{"formula": "Li6MgGa2", "sg": "R-3m, no. 166", "xc": "r²SCAN+rVV10", "ΔE_f [eV/atom]": -0.19}
{"formula": "Cu9Al27As18Se17S", "sg": "Pmm2, no. 25", "xc": "r²SCANh", "ΔE_f [eV/atom]": -0.73}
{"formula": "Y4RuIn", "sg": "F-43m, no. 216", "xc": "r2SCAN", "ΔE_f [eV/atom]": -0.43}
{"formula": "Ag3(NO3)Se", "sg": "P2_13, no. 198", "xc": "r²SCAN+rVV10", "ΔE_f [eV/atom]": -0.25}
{"formula": "Ti3GeO8", "sg": "C222", "xc": "HSE06", "ΔE_f [eV/atom]": -2.81}
{"formula": "ZnGaGeAs3", "sg": "Cm, no. 8", "xc": "r²SCAN+rVV10", "ΔE_f [eV/atom]": -0.28}
{"formula": "CsRe(PO4)2", "sg": "P-3", "xc": "r2SCAN", "ΔE_f [eV/atom]": -2.17}
{"formula": "DyAgSe2", "sg": "I4_1md, no. 109", "xc": "HSE06", "ΔE_f [eV/atom]": -1.39}